Computed values

| Crystal | Space group | Functional | Formation energy per atom [eV/atom] |
|---|---|---|---|
| Hf₂Ti₇ intermetallic | Amm2 | DFT-LDA | 0.01 |